DFT results

compound	symmetry	case	functional	local magnetic moment on Ag [Bohr magnetons]
Ni	Fm-3m	solute Ag on the (111) surface, unreconstructed, with the A step (close-packed, with a square microfacet), on the vicinal (557) surface with terraces 12.0 Å wide, one Ag per 7.3 Å of step, with Ag in place of a top-layer Ni atom in the terrace's middle	r2SCAN+rVV10 on rescaled PBEsol geometries	0.0